DFT results

According to DFT-r2SCAN, monoclinic MgInF₅ (magnesium indium fluoride) (C2/c) has a static dielectric constant ε0 of 7.
At the DFT-HSE06 level, La2SiO5 (P21/c) shows a static dielectric constant ε0 of 14.